bare W(100) slab, one impact of a neutral 15 eV He atom, incident along the normal, on a line that passes 0.77 Å from W at the top and 1.23 Å from W 1.5 Å below the top, slab at 0 K, depths below the host's highest atom, negative above it / r2SCAN molecular dynamics (remark: one trajectory, not a mean) / slab kinetic energy at 16.9 fs: 0.55 eV / slab kinetic energy at 22.3 fs: 0.57 eV / slab kinetic energy at 28 fs: 0.74 eV / slab kinetic energy at 30.5 fs: 0.71 eV / slab kinetic energy at 35.5 fs: 0.65 eV / slab kinetic energy at 81.2 fs: 0.21 eV
OH adsorbed on Sc/Si-terminated ScSi(010) (axes c < a < b) / rev-vdW-DF2 (remark: this method missed its lab check) / formation energy relative to H2O(g) and H2(g): -1.81 eV
gas-phase reaction Rh(MeCp)(chd) → Rh(cyclo[CH2CHCHCHCHCH]) + MeCpH, MeCpH: 1-methylcyclopentadiene, chd: 1,3-cyclohexadiene / transition-state theory on CCSD(T)//PBE0-D3(BJ) with Lindemann falloff (remark: the same calculation in ωB97M-V missed its lab check on main-group rates; the saddle lies below the separated products; a ground state's spin is unsure) / log10(k_uni/s⁻¹) at 300 °C, 100 Pa N2 buffer gas: -14.3
F-doped Σ5 (210)[001] symmetric tilt grain boundary in fcc Rh, interstitial, 1.24 solute atoms per nm² / r2SCAN + Landauer transport (remark: this method missed its lab check on pure metals' clean boundaries; may not be converged) / segregation-induced change in GB specific resistance: 0.037 fΩ m² / areal resistance: 0.347 fΩ m² / electron reflection coefficient R (mean): 44.9 % / Landauer conductance per unit area: 1.296 ×10¹⁵ S/m²